Computed values

Calculations on a Si dangling bond (backed by two Si and one O) near the interface of La-doped HfO2/SiO2 on Si(001) (0.5 Å into the Si from interface 1, the upper (001) face of Si against SiO2, total charge 0, reaction: Si• + H2 → Si-H + H) with RPBE (remark: one path at one site in one model; may include a change elsewhere in the stack; the same calculation in HSE06 missed its lab check) yield a reaction energy from isolated reactants to isolated products of 1.11 eV.
Calculations on a Si dangling bond (backed by two Si and one O) near the interface of Al2O3 on Si(001) (0.6 Å into the Si from interface 1, the upper (001) face of Si against Al2O3, total charge 0, reaction: Si• + HF → Si-F + H) with LC-ωPBE (remark: one path at one site in one model; not checked against measurements) yield a reaction energy from isolated reactants to isolated products of -0.01 eV.
Calculations on a Si dangling bond (backed by three O) near the interface of SiO2 on Si(001) (model 2) (2.6 Å into the amorphous SiO2 from interface 1, total charge 0, reaction: Si• + HF → Si-F + H) with r²SCAN+rVV10 (remark: one path at one site in one model; not checked against measurements) yield a reaction energy from isolated reactants to isolated products of -1.18 eV.
With HSE06, we obtain for a Ga dangling bond (backed by three N) near the interface of SiO2 on the polar faces of GaN (0.7 Å into the GaN from interface 1, the Ga face, (0001), of GaN against SiO2, total charge 0, reaction: Ga• + H2 → Ga-H + H) (remark: one path at one site in one model; not checked against measurements) a reaction energy from isolated reactants to isolated products of 1.19 eV.
With r²SCAN+rVV10, we obtain for a near-interface Si dangling bond with three O back-bonds at SiO2/Si-strained Si0.75Ge0.25(001) (3.6 Å into the amorphous SiO2 from interface 2, total charge 0, reaction: Si• + HF → Si-F + H) (remark: one path at one site in one model; not checked against measurements) a reaction energy from isolated reactants to isolated products of -1.10 eV.